| formula | space group | system | method | result |
|---|---|---|---|---|
| HfZr3Bi4 | Pmmn | Sc substituting for Hf, 1 in 4 | GGA-PBEsol | energy of substitution -0.68 eV |
| ThCl4 | I41/a | (110) surface, 9.1 Å film | HSE | surface energy 0.14 J/m² |